Simulation summary

We ran hybrid DFT (HSE06) on Ce(Zr) in m-zirconium dioxide (remark: not checked against measurements) and found that its zero-phonon line for hole capture in charge state -1 is 3.57 eV, its reorganization energy for hole capture by the q = -1 defect is 1.02 eV, its ⟨ħω⟩ (h⁺ capture, initial q = -1) is 76 meV, its lower-bound Huang-Rhys factor for capture of a hole by the defect with charge -1 is 13.3, its crossing-point barrier for nonradiative multiphonon hole capture by the center in charge state -1 is 1.61 eV and its luminescence peak if a centre of charge -1 captures a hole radiatively is 2.56 eV. We ran r2SCAN with HSE06 band edges on Ru(Ta) in LiNbO3-type lithium tantalate and found that its zero-phonon line for hole capture in charge state -1 is 3.10 eV, its reorganization energy for hole capture by the q = -1 defect is 0.81 eV, its ⟨ħω⟩ (h⁺ capture, initial q = -1) is 88 meV, its lower-bound Huang-Rhys factor for capture of a hole by the defect with charge -1 is 9.1, its crossing-point barrier for nonradiative multiphonon hole capture by the center in charge state -1 is 1.63 eV and its photoluminescence linewidth at 300 K for recombination of a valence-band hole with the defect in charge state -1 is 0.65 eV. When Gd(Si) in 4H-silicon carbide (substitutional site 2a, coordination number 4 with C ligands, mean bond length at the site 1.88 Å) is calculated with DD-RSH-CAM (remark: this method missed its lab check on levels), the zero-phonon line for electron capture in charge state 0 is 2.35 eV, the reorganization energy for electron capture by the q = 0 defect is 0.50 eV, the average phonon energy for electron capture in charge state 0 is 74 meV, the Huang–Rhys factor (lower bound) for electron capture in the 0 charge state is 6.7, the classical barrier for nonradiative electron capture in the 0 charge state is 1.74 eV and the emission peak energy for radiative electron capture in charge state 0 is 1.86 eV. When Sn(As) in alpha-arsenic tritelluride (space group C2/m, #12) (Wyckoff position 4i, 6-fold coordinated by Te, average bond length 2.87 Å) is calculated with hybrid DFT (HSE06) (remark: a charge may not be stable; this method missed its lab check on levels), the zero-phonon line for hole capture in charge state -1 is 0.48 eV, the reorganization energy for hole capture by the q = -1 defect is 0.11 eV, the luminescence peak if a centre of charge -1 captures a hole radiatively is 0.37 eV and the photoluminescence linewidth at 300 K for recombination of a valence-band hole with the defect in charge state -1 is 0.18 eV. We ran DD-RSH-CAM on Li(W) in 2H-tungsten diselenide (remark: a lower state may be missing) and found that its zero-phonon line for hole capture in charge state -2 is 0.95 eV, its reorganization energy for hole capture by the q = -2 defect is 0.09 eV, its ⟨ħω⟩ (h⁺ capture, initial q = -2) is 18 meV, its lower-bound Huang-Rhys factor for capture of a hole by the defect with charge -2 is 5.2, its crossing-point barrier for nonradiative multiphonon hole capture by the center in charge state -2 is 1.99 eV and its luminescence peak if a centre of charge -2 captures a hole radiatively is 0.86 eV. When S on N's site in h-BN (space group P63/mmc) is calculated with DD-RSH-CAM (remark: this method missed its lab check on levels), the zero-phonon line for hole capture in charge state 0 is 4.85 eV, the reorganization energy for hole capture by the q = 0 defect is 0.63 eV, the ⟨ħω⟩ (h⁺ capture, initial q = 0) is 97 meV, the lower-bound Huang-Rhys factor for capture of a hole by the defect with charge 0 is 6.4, the crossing-point barrier for nonradiative multiphonon hole capture by the center in charge state 0 is 7.12 eV and the luminescence peak if a centre of charge 0 captures a hole radiatively is 4.22 eV. We ran DD-RSH-CAM on interstitial Pt in β-Si3N4 (space group P63/m) (remark: a lower state may be missing; this method missed its lab check on levels) and found that its zero-phonon line for electron capture in charge state +1 is 4.25 eV, its reorganization energy for electron capture by the q = +1 defect is 1.39 eV, its average phonon energy for electron capture in charge state +1 is 59 meV, its classical barrier for nonradiative electron capture in the +1 charge state is 1.48 eV, its emission peak energy for radiative electron capture in charge state +1 is 2.86 eV and its emission FWHM at 300 K for electron capture in charge state +1 is 0.75 eV. When P(Ga) in gallium antimonide is calculated with DD-RSH-CAM (remark: an unsure finite-size correction), the zero-phonon line for electron capture in charge state +1 is 0.56 eV. When Gd on Zr's site in HfZrO4 (space group Cmmm) is calculated with DD-RSH-CAM (remark: a lower state may be missing; this method missed its lab check on levels), the zero-phonon line for electron capture in charge state 0 is 5.15 eV, the reorganization energy for electron capture by the q = 0 defect is 1.54 eV, the average phonon energy for electron capture in charge state 0 is 47 meV, the Huang–Rhys factor (lower bound) for electron capture in the 0 charge state is 32.6, the classical barrier for nonradiative electron capture in the 0 charge state is 2.11 eV and the emission peak energy for radiative electron capture in charge state 0 is 3.60 eV. We ran r2SCAN with HSE06 band edges on W(Te) in α-tellurium dioxide and found that its zero-phonon line for hole capture in charge state +1 is 2.14 eV, its reorganization energy for hole capture by the q = +1 defect is 1.40 eV and its photoluminescence linewidth at 300 K for recombination of a valence-band hole with the defect in charge state +1 is 0.67 eV. When Sb(Si) in sinoite (disilicon dinitride oxide) is calculated with r2SCAN with HSE06 band edges + a polaron self-interaction correction (remark: a charge may not be stable; this method missed its lab check on levels), the zero-phonon line for electron capture in charge state 0 is 3.05 eV, the reorganization energy for electron capture by the q = 0 defect is 1.21 eV, the average phonon energy for electron capture in charge state 0 is 79 meV, the Huang–Rhys factor (lower bound) for electron capture in the 0 charge state is 15.4, the classical barrier for nonradiative electron capture in the 0 charge state is 0.70 eV and the emission FWHM at 300 K for electron capture in charge state 0 is 0.76 eV. We ran DD-RSH-CAM on Hf(Nb) in B-niobium(V) oxide (remark: this method missed its lab check on levels) and found that its zero-phonon line for electron capture in charge state 0 is 3.23 eV, its reorganization energy for electron capture by the q = 0 defect is 1.68 eV, its average phonon energy for electron capture in charge state 0 is 53 meV, its Huang–Rhys factor (lower bound) for electron capture in the 0 charge state is 31.5, its classical barrier for nonradiative electron capture in the 0 charge state is 0.36 eV and its emission peak energy for radiative electron capture in charge state 0 is 1.55 eV.